{"formula": "CaCu₄Ni₂", "sg": "I4/mmm", "xc": "r²SCAN", "bare conduction-electron plasma energy Ep [eV]": 4.12, "lowest principal unscreened plasma frequency [eV]": 3.54, "ħω of the lowest plasmon [eV]": 8.22, "−Re(ε)/Im(ε) at a wavelength of 633 nm": 0.24, "solar absorptance of an opaque sample [%]": 37, "VLT (10 nm film) [%]": 25}
{"formula": "Ta2NbRh", "sg": "Ama2", "xc": "r²SCAN", "average interband contribution to Im(ε) in the 800–2500 nm range": 60}
{"formula": "Ge₂IrSr", "sg": "Cmcm", "xc": "r²SCAN", "plasma frequency ωp [eV]": 4.34, "r.m.s. Fermi speed [×10⁵ m/s]": 6.17, "ρλ [×10⁻¹⁶ Ω m²]": 16.9, "minimum plasma frequency [eV]": 3.21, "largest principal plasma frequency [eV]": 5.26, "resistivity × MFP along the best axis [×10⁻¹⁶ Ω m²]": 11.8}
{"formula": "STe₂Zr₈", "sg": "C2/m", "xc": "r²SCAN", "mean Bader atomic volume of zirconium [Å^3]": 20.3, "mean Bader atomic volume of tellurium [Å^3]": 30.1, "mean Bader atomic volume of sulfur [Å^3]": 22.0}
{"formula": "Cu₇Zr₂", "sg": "C2/m", "xc": "r²SCAN", "zirconium 4d occupation number per atom": 3.3, "occupied Zr 4d band center relative to the Fermi level [eV]": -2.37, "copper 3d occupation number per atom": 9.7, "occupied Cu 3d band center relative to the Fermi level [eV]": -3.36}
{"formula": "YIr2Ge2", "sg": "I4/mmm", "xc": "r²SCAN", "lightness (L*)": 72, "CIELAB a* (+ red, − green)": 5, "CIELAB yellow-blue coordinate b*": 1, "CIELAB chroma C*": 5}
{"formula": "GeNb₂Ta", "sg": "I4̄", "xc": "r²SCAN", "magnitude of e²qQ/h at the Ge site [MHz]": 31.4, "highest ν_NQR(Ge) [MHz]": 5.18}
{"formula": "Ca₃Pd₄Sb₂", "sg": "C2/m", "xc": "r²SCAN", "imaginary part of the interband dielectric function at 0.5 eV": 28, "imaginary part of the interband dielectric function at 0.75 eV": 35, "imaginary part of the interband dielectric function at 1 eV": 19, "imaginary part of the interband dielectric function at 1.25 eV": 20, "imaginary part of the interband dielectric function at 1.5 eV": 25, "imaginary part of the interband dielectric function at 2 eV": 14}
{"formula": "CuHgMnSe₄Sn", "sg": "I4̄", "xc": "r2SCAN+rVV10", "ΔE to next VB (same spin) [eV]": 0.54}
{"formula": "B₂FeW₂", "sg": "Immm", "xc": "r²SCAN", "EFG tensor eigenvalue Vzz for W [×10²¹ V/m²]": 2.77, "ηQ(W)": 0.04, "EFG tensor eigenvalue Vzz for Fe [×10²¹ V/m²]": 2.69, "ηQ(Fe)": 0.82, "EFG tensor eigenvalue Vzz for B [×10²¹ V/m²]": -0.37, "ηQ(B)": 0.58}
{"formula": "V5Ru4Ir", "sg": "P4/mmm", "xc": "r²SCAN", "Js [T]": 0.16, "spin polarisation P(EF) [%]": -4}
{"formula": "Cd₄CoPo₅", "sg": "I4̄", "xc": "r2SCAN+rVV10 shifted to the HSE06 gap", "calculated energy difference ΔE (absorption onset minus band gap) [eV]": 0.03, "direct-transition absorption onset at α = 10 × 10⁴ cm⁻¹ [eV]": 1.30, "direct-transition absorption coefficient α(589 nm) [per μm]": 15, "ideal solar cell efficiency η (thickness L = 0.5 μm, direct absorption) [%]": 23.6}